Computed values

[PBEsol] AuIr3 [R-3m] (remark: without LO-TO splitting): top zone-centre optical mode = 206 1/cm
[LDA] MgLiCsS2 [I-4m2]: harmonic mean of the directional hole effective masses = 1.531 mₑ
[r2SCAN] TiTaC2 [P4/mmm]: average volume per atom = 11 Å³ per atom
[r2SCAN+rVV10] CaAg2SiSTe3 [Cm] (remark: doubtful): CBM effective mass = 0.27 mₑ
[PBEsol] Zr3GeO8 [I-42m], strained +0.75% in shear between [001] and [110]: strain energy = 0.059 meV per atom, shear component of the stress tensor = 0.231 GPa
[HSE06] HgCu2GeTe2SSe [Cm], +2.4% [001] uniaxial strain, lateral dimensions fixed (remark: doubtful): calculated minimum direct band gap = 0.520 eV
[PET-OMAD-S (machine-learned potential)] Zn3LiPt2Zr3 [P-62m]: polycrystalline shear modulus in the Voigt-Reuss-Hill approximation = 50.86 GPa, VRH Young's modulus = 133.1 GPa, elastic stiffness constant C11 = 171.0 GPa, elastic stiffness constant C12 = 86.72 GPa, elastic stiffness constant C13 = 93.20 GPa, elastic stiffness constant C33 = 154.0 GPa
[PBEsol] InLaY2O [P4/mmm]: electron-phonon resistivity at 300 K = 27 μΩ·cm
[HSE12] Zr2LuN3 [I4/mmm]: calculated band gap = 0.0 eV
[HSE06] Lu2S [P63mc] (remark: without LO-TO splitting): top zone-centre optical mode = 287 1/cm
[HISS] BiMoN3 [Cmcm]: average volume per atom = 14 Å³ per atom
[PBEsol] MgZn2S2Te [Imm2]: formation energy = -0.8 eV atom⁻¹
[r2SCAN+SOC] Ba2As [I4/mmm]: near-Fermi-level density of states (DOS, window half-width ≈ 0.4 eV) = 0.555 states/eV per atom
[r2SCAN] AlGa2Ir3 [P4/mmm], (001)-plane biaxial strain: +0.75%: strain energy = 1.897 meV per atom, average in-plane stress (tensile positive) = 2.652 GPa
[PBEsol] AlZn2LiO4 [I-42m]: harmonic mean of the directional hole effective masses = 0.967 mₑ, polycrystalline shear modulus in the Voigt-Reuss-Hill approximation = 47.02 GPa, VRH Young's modulus = 124.9 GPa, elastic stiffness constant C11 = 151.4 GPa, elastic stiffness constant C12 = 96.86 GPa
[r2SCAN] Al2Ga3P3Sb2 [Imm2]: CBM effective mass = 0.34 mₑ
[r2SCAN] In3Ga2AlAs6 [P3m1]: lowest zone-center optical phonon frequency (negative if imaginary) = 32.15 1/cm, mean κ_lat (T = 300 K) = 15.36 W/(m·K), lattice thermal conductivity κ_⊥ (normal to c) at 300 K = 18.14 W/(m·K), isotopically pure lattice thermal conductivity κ_pure at 300 K, averaged over x, y and z = 15.46 W/(m·K)
[AK13] ScAlWO6 [P312]: average high-frequency dielectric constant = 4.577, isotropically averaged refractive index n(λ → ∞) = 2.139, extraordinary minus ordinary refractive index = -0.075
[r2SCAN] InTi2C [R3m], on the lattice of MgTi2C (remark: without LO-TO splitting): top zone-centre optical mode = 632 1/cm
[r2SCANh] Sr2ScO3Cl [P4/nmm], +1.5% uniaxial strain along [110]: calculated band gap = 5.4 eV
[HSE06] Ge7C [Pmm2]: elastic-constant Debye temperature T_D = 419.6 K
[r2SCAN] La2FeNiO6 [R-3] (remark: doubtful): average volume per atom = 12 Å³ per atom
[PBEsol] TiCu4Al [Cmmm]: near-Fermi-level density of states (DOS, window half-width ≈ 0.2 eV) = 0.302 states/eV per atom, polycrystalline shear modulus in the Voigt-Reuss-Hill approximation = 59.70 GPa, VRH Young's modulus = 158.8 GPa, VRH Poisson's ratio = 0.330, polycrystalline P-wave velocity = 5.686 km/s, transverse acoustic velocity v_T in polycrystalline form = 2.864 km/s
[HSE06] TaBi2NaO6 [R3], (10-10)-plane biaxial strain: -3%: calculated band gap = 4.0 eV